Computed values

At the ωB97X-D3(BJ) level, gaseous AlCl(SMe)⁺ (singlet, cation of: chloro(methanethiolato)aluminium) shows a Hirshfeld charge on the Al atom of 0.85 e, a Hirshfeld charge on the Cl atom of -0.02 e and a Hirshfeld charge on the methanethiolato ligand of 0.17 e.
At the ωB97X-D3(BJ) level, gaseous AlCl2Br (name: bromodichloroaluminium) shows a Hirshfeld charge on the Al atom of 0.51 e, a Hirshfeld charge on each Cl atom of -0.18 e and a Hirshfeld charge on the Br atom of -0.15 e.
According to ωB97X-D3(BJ), gaseous AlCl(SMe) (name: chloro(methanethiolato)aluminium) has a Hirshfeld charge on the Al atom of 0.35 e, a Hirshfeld charge on the Cl atom of -0.22 e, a Hirshfeld charge on the methanethiolato ligand of -0.14 e, a Hirshfeld spin population on the Al atom of 0.79, a Hirshfeld spin population on the Cl atom of 0.09 and a Hirshfeld spin population on the methanethiolato ligand of 0.13.
At the ωB97X-D3(BJ) level, gaseous AlMeCl⁺ (singlet, cation of: chloro(methyl)aluminium) shows a Hirshfeld charge on the Al atom of 0.95 e, a Hirshfeld charge on the methyl ligand of 0.07 e and a Hirshfeld charge on the Cl atom of -0.02 e.
At the ωB97X-D3(BJ) level, gaseous Al(O2CH)3 (name: tris(formato)aluminium) shows a Hirshfeld charge on the Al atom of 0.53 e and a Hirshfeld charge on each formato ligand of -0.17 e.
At the ωB97X-D3(BJ) level, gaseous AlH3(NEtMe2)⁺ (doublet, cation of: (ethyldimethylamine)trihydridoaluminium (DMEAA)) shows a Hirshfeld charge on the Al atom of 0.51 e, a least positive Hirshfeld charge on one lone H on the central Al of -0.12 e, a most positive Hirshfeld charge on one lone H on the central Al of 0.00 e, a Hirshfeld charge on the ethyldimethylamine ligand of 0.61 e, a Hirshfeld spin population on the Al atom of 0.30 and a lowest Hirshfeld spin population on one lone H on the central Al of 0.00.
At the ωB97X-D3(BJ) level, gaseous Al(allyl)2⁻ (singlet, anion of: bis(allyl)aluminium) shows a Hirshfeld charge on the Al atom of -0.09 e, a least positive Hirshfeld charge on one allyl ligand of -0.47 e and a most positive Hirshfeld charge on one allyl ligand of -0.44 e.
At the ωB97X-D3(BJ) level, gaseous AlH(NEtMe) (name: (ethylmethylamido)hydridoaluminium) shows a Hirshfeld charge on the Al atom of 0.32 e, a Hirshfeld charge on the lone H on the central Al of -0.16 e, a Hirshfeld charge on the ethylmethylamido ligand of -0.16 e, a Hirshfeld spin population on the Al atom of 0.79, a Hirshfeld spin population on the lone H on the central Al of 0.11 and a Hirshfeld spin population on the ethylmethylamido ligand of 0.10.